Compound; Space group; experiment; Method; Result
cubic barium aluminum niobate; No. 225; -; r2SCAN; "mass density 6.42 g/cm3; E_hull (compound itself excluded from the hull) 11 meV atom⁻¹; atomisation energy per atom 6.33 eV/atom"
monoclinic CaPtSi; No. 14; -; r2SCAN; "mass density 7.33 g/cm3; E_hull (compound itself excluded from the hull) 23 meV atom⁻¹; atomisation energy per atom 5.19 eV/atom; D(E_F) 0.21 per eV per atom"
ScOBr; C2/m; -; r2SCAN+D4; "mass density 3.94 g/cm3; E_hull (compound itself excluded from the hull) 24 meV atom⁻¹"
cubic Cs2LiTlF6; No. 225; -; r2SCAN; "mass density 5.83 g/cm3; E_hull (compound itself excluded from the hull) 19 meV atom⁻¹; atomisation energy per atom 3.71 eV/atom"
double perovskite Ba2YSbO6; Fm-3m; -; r2SCAN; "mass density 6.44 g/cm3; E_hull (compound itself excluded from the hull) -110 meV atom⁻¹; atomisation energy per atom 5.73 eV/atom"
Re3Ni; P63/mmc; -; r2SCAN; "mass density 18.89 g/cm3; E_hull (compound itself excluded from the hull) -102 meV atom⁻¹; atomisation energy per atom 6.94 eV/atom; D(E_F) 0.34 per eV per atom"
Cs2AgYBr6; Fm-3m; -; r2SCAN+rVV10; "mass density 4.51 g/cm3; E_hull (compound itself excluded from the hull) -1 meV atom⁻¹; atomisation energy per atom 3.62 eV/atom"
Cs2AgYCl6; Fm-3m; -; r2SCAN+rVV10; "mass density 3.74 g/cm3; E_hull (compound itself excluded from the hull) -17 meV atom⁻¹; atomisation energy per atom 3.93 eV/atom"
orthorhombic AgMg2InS4; No. 31; -; r2SCAN; "mass density 3.51 g/cm3; E_hull (compound itself excluded from the hull) 14 meV atom⁻¹; atomisation energy per atom 3.68 eV/atom"
CeIn; P4/mmm; -; LDA; "mass density 8.81 g/cm3; D(E_F) 2.19 per eV per atom"
trigonal Li3LaSb2; No. 164; -; r2SCAN; "mass density 4.80 g/cm3; E_hull (compound itself excluded from the hull) -29 meV atom⁻¹; atomisation energy per atom 3.33 eV/atom"
L21 ScNi2Al; -; -; r2SCAN; "mass density 5.80 g/cm3; E_hull (compound itself excluded from the hull) -5 meV atom⁻¹; atomisation energy per atom 4.85 eV/atom; D(E_F) 0.54 per eV per atom"
cubic lithium zinc antimonide; No. 216; LiZnSb (GaGeLi type, P63mc): density = 5.222 g/cm³; r2SCAN+rVV10; "mass density 5.35 g/cm3; atomisation energy per atom 2.47 eV/atom"
rock salt tin antimonide; No. 225; density = 6.94 g/cm³ (B1); r2SCAN+rVV10; "mass density 7.02 g/cm3; E_hull (compound itself excluded from the hull) 6 meV atom⁻¹; atomisation energy per atom 3.14 eV/atom; D(E_F) 0.37 per eV per atom"
tetragonal Y2SbO2; No. 139; -; PBEsol; "mass density 5.78 g/cm3; D(E_F) 0.13 per eV per atom"
hexagonal CaBeSi; No. 187; -; r2SCAN; "mass density 2.24 g/cm3; E_hull (compound itself excluded from the hull) 51 meV atom⁻¹; atomisation energy per atom 3.89 eV/atom; D(E_F) 0.35 per eV per atom"
rhombohedral titanium nitride bromide; No. 166; -; r2SCAN+D4; "mass density 4.83 g/cm3; E_hull (compound itself excluded from the hull) 55 meV atom⁻¹"
tetragonal yttrium oxybromide; No. 129; -; r2SCAN+D4; "mass density 5.00 g/cm3; E_hull (compound itself excluded from the hull) -98 meV atom⁻¹"
rhombohedral Na2Mg(CO3)2; No. 166; Na2Mg(CO3)2 (eitelite, R-3): density = 2.73 g/cm³; r2SCAN; "mass density 2.72 g/cm3; E_hull (compound itself excluded from the hull) 18 meV atom⁻¹; atomisation energy per atom 5.30 eV/atom"
rhombohedral Th2CN; No. 166; -; r2SCAN; "mass density 11.05 g/cm3; E_hull (compound itself excluded from the hull) -3 meV atom⁻¹; atomisation energy per atom 7.17 eV/atom; D(E_F) 0.31 per eV per atom"
monoclinic NaSbSe2; No. 15; NaSbSe2 (β, NaCl type, high-temperature modification, Fm-3m): density = 4.68 g/cm³ (directly measured, not X-ray density); r2SCAN+rVV10; "mass density 4.76 g/cm3; E_hull (compound itself excluded from the hull) -55 meV atom⁻¹; atomisation energy per atom 3.08 eV/atom"
CsPbI3; Cmcm; -; r2SCAN+rVV10; "mass density 5.33 g/cm3; E_hull (compound itself excluded from the hull) 14 meV atom⁻¹; atomisation energy per atom 2.83 eV/atom"
trigonal potassium hexafluorogermanate; -; density = 3.32 g/cm³; r2SCAN; "mass density 3.50 g/cm3; E_hull (compound itself excluded from the hull) -67 meV atom⁻¹; atomisation energy per atom 4.21 eV/atom"
cubic K2LiAlF6; Fm-3m; K2LiAlF6 (high-temperature form, P3m1): density = 2.998 g/cm³ (single crystal, X-ray density, X-ray diffraction); r2SCAN; "mass density 3.15 g/cm3; E_hull (compound itself excluded from the hull) -34 meV atom⁻¹; atomisation energy per atom 4.71 eV/atom"
orthorhombic Sc2Pt3Si2; No. 55; -; r2SCAN; "mass density 10.82 g/cm3; E_hull (compound itself excluded from the hull) -35 meV atom⁻¹; atomisation energy per atom 6.19 eV/atom; D(E_F) 0.17 per eV per atom"
omeiite (OsAs2); Pnnm; density = 11.19 g/cm³ (marcasite, from X-ray cell); r2SCAN; "mass density 11.04 g/cm3; E_hull (compound itself excluded from the hull) -184 meV atom⁻¹; atomisation energy per atom 4.90 eV/atom"
orthorhombic YPtSi; No. 62; -; r2SCAN; "mass density 9.27 g/cm3; E_hull (compound itself excluded from the hull) 8 meV atom⁻¹; atomisation energy per atom 6.11 eV/atom; D(E_F) 0.41 per eV per atom"
orthorhombic Rb2AgTaS4; No. 70; -; r2SCAN+rVV10; "mass density 4.21 g/cm3; E_hull (compound itself excluded from the hull) -10 meV atom⁻¹; atomisation energy per atom 4.39 eV/atom"
cubic Zn3BeTe4; No. 215; -; r2SCAN+rVV10; "mass density 5.58 g/cm3; E_hull (compound itself excluded from the hull) 12 meV atom⁻¹; atomisation energy per atom 2.87 eV/atom"
A15 Mo3Ir; -; -; r2SCAN; "mass density 13.01 g/cm3; E_hull (compound itself excluded from the hull) 75 meV atom⁻¹; atomisation energy per atom 6.10 eV/atom; D(E_F) 1.10 per eV per atom"
cubic potassium hexafluorogallate; No. 225; -; r2SCAN; "mass density 3.04 g/cm3; E_hull (compound itself excluded from the hull) 24 meV atom⁻¹; atomisation energy per atom 4.10 eV/atom"
rhombohedral RbLuTe2; No. 166; -; r2SCAN+rVV10; "mass density 5.99 g/cm3; E_hull (compound itself excluded from the hull) -124 meV atom⁻¹; atomisation energy per atom 4.15 eV/atom"